DFT results

DD-PBE0 on HSE06 geometries predicts that chromium substituting for gallium (CrGa) in monoclinic IGZO in P2/m (row-ordered Ga/Zn, charge state +1, S = 1, approximately Cs symmetry) has a net spin on all the Cr atoms of 1.94 electrons, a net spin on all the Ga atoms of 0.01 electrons, a net spin on all the In atoms of 0.01 electrons, a net spin on all the O atoms of 0.04 electrons and a net spin on all the Zn atoms of 0.00 electrons.
r2SCAN with a full core hole gives an O atom (neighbours In at 2.11 Å (which has 5 O), In at 2.13 Å (6 O), In at 2.16 Å (6 O), In at 2.44 Å (5 O)) in amorphous-phase In2O3 (sample 4, generated by quenching, no defect introduced, smeared by 1 eV, energy axis anchored to the peak position measured for ZnO) (remark: not checked against measurements; a learned potential made the glass) a peak cross-section of the O K-edge absorption (1st of 2 peaks) of 1.36 Mb and a peak cross-section of the O K-edge absorption (2nd of 2 peaks) of 0.71 Mb.
LDA on r2SCAN+rVV10 geometries gives a polar orthorhombic ZrO2(111) thin film (space group Pca2_1) with silicon-terminated CoSi2(111) top and bottom electrodes shorted together (film thickness 6 cation planes, fluorite-structured CoSi2 strained in-plane to match the film, atomically sharp interfaces, single-domain state, P measured from cubic fluorite) (remark: the same calculation in HSE06 missed its lab check) an electron barrier (interface that the polarization points away from) of 1.06 eV, an electron barrier (interface that the polarization points toward) of 1.17 eV, a hole barrier (interface that the polarization points away from) of 2.75 eV and a hole barrier (interface that the polarization points toward) of 2.64 eV.
PBEsol at r2SCAN's lattice predicts that a nitrogen interstitial defect (N(i)) in β-gallium(III) oxide (charge -1, at a 3-fold site of O, Cs symmetry, local vibrational mode: the only one, mainly a stretch of O-N) (remark: its lab check passed, but had no case like this) has a harmonic wavenumber of 1028 cm-1.
rev-vdW-DF2//PBE0-D3(BJ) predicts that the gas-phase reaction MoOBr → MoO + Br (remark: not checked against measurements) has a reaction enthalpy at 298 K of 408.7 kJ/mol.
ωB97M-V/SMD//B3LYP-D4 gives the aqueous cleavage of the Ge-Si bond of GeH-Si at a corner of a ten-atom cage cut from silicon and capped with H, as on a (111) face, with Si elsewhere (a cluster model of SiGe) by OH⁻ (direct mechanism with no adduct intermediate, 3 additional explicit waters, etchant concentration 1 mol/L) (remark: this method missed its lab check) a Gibbs energy of the reactant complex relative to the separated reactants (25 °C) of 28.7 kJ/mol, a Gibbs energy of the intermediate relative to the separated reactants (with the bond broken and a new group on the center, 25 °C) of 106.6 kJ/mol, a Gibbs energy of the second transition state relative to the separated reactants (H transfer, 25 °C) of 128.3 kJ/mol and a Gibbs energy of the product complex relative to the separated reactants (25 °C) of 45.5 kJ/mol.
ωB97X-D3(BJ) predicts that gaseous AlH2(nBu) (name: butyldihydridoaluminium) has a Hirshfeld charge on the Al atom of 0.42 e, a Hirshfeld charge on each lone H on the central Al of -0.18 e and a Hirshfeld charge on the butyl ligand of -0.07 e.
r2SCAN+rVV10//rev-vdW-DF2 gives an adlayer of CH3C on Ru(10-15) (1.35 nm² cell) a mean formation energy per adsorbate (0.7 per nm², against CH4(g) and H2(g)) of 1.02 eV, a mean formation energy per adsorbate (3.0 per nm², against CH4(g) and H2(g)) of 0.94 eV, a mean formation energy per adsorbate (4.4 per nm², against CH4(g) and H2(g)) of 0.99 eV, a mean formation energy per adsorbate (5.9 per nm², against CH4(g) and H2(g)) of 1.11 eV, a mean formation energy per adsorbate (7.4 per nm², against CH4(g) and H2(g)) of 1.23 eV and a mean formation energy per adsorbate (8.9 per nm², against CH4(g) and H2(g)) of 1.36 eV.
RPBE ΔSCF on r2SCAN+rVV10 geometries predicts that a C atom (in CH3; bonded to 3 H, and to Si of the surface; one of 2 alike) of reacted InMe3 (split into CH3In (on Ni and Si) and 2 × CH3 (on Si)) on clean NiSi(010) surface (indexed in Pnma with b as the shortest axis) (adsorption density 0.89 nm⁻²) (remark: not checked against measurements; the thin slab distorts; the surface is metastable, as it has a lower form; other products may be lower) has a core-level C 1s binding-energy shift (relative to C bonded to 3 H and In in gaseous InMe3, after adding the adsorbate-free surface's work function) of -1.14 eV.
r2SCAN ΔSCF on r2SCAN+rVV10 geometries predicts that a Si atom (bonded to 2 H and 2 I, and to O of the surface) of intact adsorbed SiH2I2 on hydroxylated α-Al2O3(0001), with 15.3 bridging OH per nm² (coverage 0.73 per nm²) (remark: its lab check passed, but had no case like this) has a core-level Si 2p3/2 binding energy (from the vacuum level of the adsorbate-free surface, calibrated to one measured line) of 105.90 eV.
HSE06 on r2SCAN geometries predicts that an O atom (bonded to 2 In, 1 Ga and 1 Zn; 3.70 Å from the defect) at interstitial H (charge -1; as a hydroxyl; nearest metals Zn at 2.5 Å, In at 2.6 Å, Zn at 2.6 Å, Zn at 2.9 Å and Zn at 3.0 Å) in amorphous oxide with a metal composition of In:Ga:Zn = 1:1:2 (remark: such values missed their lab check; a learned potential made the glass; it may ionize in a larger cell; metals trap two of the electrons, and in HSE06 such forms are almost never as stable as charge +1; includes a lasting rearrangement of the glass; the sign means little, as η is near 1) has a quadrupole coupling C_Q of ¹⁷O of 3.02 MHz.
rev-vdW-DF2//r2SCAN+rVV10 gives the reaction N-H* + HfCl4 → N-HfCl3* + HCl (first ligand exchange) on aminated monoclinic HfO2(001), with 3.8 bridging NH2 and 3.8 bridging OH per nm² (1.06 nm² cell) (remark: r2SCAN+rVV10 missed its lab check on barriers; other bonds change too) an activation barrier (from the adsorbed state) of 1.79 eV, a transition-state energy (relative to the separated reactants) of -0.15 eV, a reverse barrier (from the adsorbed products) of 0.07 eV and an overall barrier (largest rise from any state to a later one, desorption included) of 1.98 eV.